formula	space group	lab value	method	birefringence in HSE06	refractive index in HSE06
Hg(SCN)2 (mercuric thiocyanate)	C2/m	-	HSE06, on the structure from r²SCAN, of the electrons alone, at long wavelengths	0.570	1.853
K2Pb(CO3)2	R-3m	-	HSE06, on the structure from r²SCAN, of the electrons alone, at long wavelengths	0.191	1.683
Ag2 Mo3 O12 Se1	P21/c	-	HSE06, on the structure from r²SCAN, of the electrons alone, at long wavelengths	0.205	2.089
C2 Li1 O6 Sb1	R-3	-	HSE06, on the structure from r²SCAN, of the electrons alone, at long wavelengths	0.373	1.933
Nowotny–Juza lithium zinc arsenide	-	-	HSE06, on the structure from r²SCAN, of the electrons alone, at long wavelengths	0.000	3.419
Al2CO	R-3m	Al2CO (hexagonal, P63mc): refractive index 2.11 (at 589 nm, in the basal plane)	HSE06, on the structure from r²SCAN, of the electrons alone, at long wavelengths	0.008	2.306
HgCd(SCN)4	I-4	refractive index 1.8069 (single crystal, at 435.8 nm, along c, 293 K)	HSE06, on the structure from r²SCAN, of the electrons alone, at long wavelengths	0.195	1.818
BeAs2	C2221	-	HSE06, on the structure from r²SCAN, of the electrons alone, at long wavelengths	0.222	2.967
CdZn(SCN)4 (ZCTC)	I-4	-	HSE06, on the structure from r²SCAN, of the electrons alone, at long wavelengths	0.116	1.757
K2Mg(CO3)2 (dipotassium magnesium dicarbonate)	R-3m	-	HSE06, on the structure from r²SCAN, of the electrons alone, at long wavelengths	0.149	1.559
O3 Pa1 Tl1	Pm-3m	-	HSE06, on the structure from r²SCAN, of the electrons alone, at long wavelengths	0.000	2.260
F4 In2 Mg1	I4/mmm	-	HSE06, on the structure from r²SCAN, of the electrons alone, at long wavelengths	0.091	1.963